DFT results

With r2SCAN ΔSCF on r2SCAN+rVV10 geometries, we obtain for an N atom (bonded to 2 C and Hf, and to Ti of the surface; N-C 1.46 to 1.47 Å, N-Hf 2.29 Å, N-surface Ti 2.28 Å; one of 2 alike) of intact adsorbed HfCp(NMe2)3 on bare TiN(100) surface (adsorption density 0.86 nm⁻²) (remark: not checked against measurements; the hole is probably overscreened in this small cell) a N 1s core-level shift relative to N bonded to 2 C and Hf in gas-phase HfCp(NMe2)3, with the work function of the adsorbate-free surface added of -1.06 eV and a final-state (screening) part of the N 1s shift (relative to N bonded to 2 C and Hf in gaseous HfCp(NMe2)3, after adding the adsorbate-free surface's work function) of -1.90 eV. Calculations on anatase TiO2:Sc (4 Sc replacing Ti, 2 O vacancies, 8-formula-unit cell) (lowest in energy of the arrangements tried, relaxed to σij = 0, C2/m space group, indexed on the ideal anatase cell with a ≤ b) with DFT (LDA) (remark: not checked against measurements; the anatase cell is partly reconstructed) yield a lattice parameter a of 3.521 Å, a unit-cell dimension b of 3.899 Å, a lattice parameter c of 10.396 Å, a unit-cell volume per formula unit (V/Z) of 34.65 Å3 and a maximum lattice angle deviation from 90° of 13.5 deg. Calculations on a Cl atom (bonded to Hf, and to Ir of the surface; one of 2 alike) of intact adsorbed HfCl4 on Ir(111) slab with a p(2×2) array of O adatoms in threefold fcc positions (¼ monolayer) (adsorption density 0.98 nm⁻²) with PBEsol ΔSCF on r2SCAN+rVV10 geometries (remark: not checked against measurements) yield a Cl 2p3/2 binding energy shift relative to Cl bonded to Hf in gas-phase HfCl4 (work function of the adsorbate-free surface added) of -2.02 eV. Calculations on an O atom (neighbours Ga at 1.87 Å (which has 4 O), Zn at 1.99 Å (3 O), Zn at 2.14 Å (4 O), In at 2.17 Å (6 O)) in amorphous In-Ga-Zn oxide (In:Ga:Zn = 1:1:2) (defect-free, quenched sample 2, 1 eV broadening, energy scale calibrated to ZnO's measured peak) with r2SCAN with a full core hole (remark: not checked against measurements; a learned potential made the glass) yield an oxygen K-edge photoabsorption cross section at peak 1 of 2 of 1.15 Mb and a maximum cross-section σ_max of O K-edge absorption peak 2 of 2 of 1.07 Mb. With LAK, we obtain for D03 Cu3Al (remark: not checked against measurements; the lattice has imaginary phonons at 295 K in one or more functionals) a total Fermi surface area, summed over both spins of 42.5 Å⁻², an average Fermi velocity of 12.4 ×10⁵ m/s and a density of states at the Fermi level of 0.257 states/(eV atom). Calculations on dissociative electron ionisation of an isolated SO2F molecule into SO2⁺, atomic fluorine and 2 outgoing electrons with PBE0-D3(BJ)//ωB97X-D3(BJ) (remark: not checked against measurements) yield a thermodynamic threshold energy at 0 K of 14.20 eV. Calculations on gaseous Mg(NMe2)2 (name: bis(dimethylamido)magnesium) with ωB97X-D3(BJ) yield a Hirshfeld partial charge on magnesium of 0.71 e and a Hirshfeld charge on each NMe2 ligand of -0.35 e. Calculations on Mg on Zn's site next to a vacancy of O in InGaZnO4 [P2/m] (with its cations ordered, on the O site with 3 In + 1 Zn neighbours at a mean 2.12 Å, net spin 1 μB at charge +1 and 0 μB at charge 0, in a metastable form at charge 0) with DFT-HSE06 (remark: one charge is never the lowest (negative U); the pair isn't bound at some charges; such values missed their lab check) yield a reorganization energy in charge state +1, from the optimized geometry of charge state 0 of 0.96 eV, a Huang–Rhys factor for lattice relaxation after the charge-state change 0 → +1, evaluated in charge state +1 of 40, an effective vibrational energy ħΩ of the charge +1 state along the +1/0 configuration coordinate of 19 meV, a reorganization energy in charge state 0, from the optimized geometry of charge state +1 of 0.78 eV, a Huang–Rhys factor for lattice relaxation after the charge-state change +1 → 0, evaluated in charge state 0 of 29 and an effective vibrational energy ħΩ of the charge 0 state along the +1/0 configuration coordinate of 20 meV.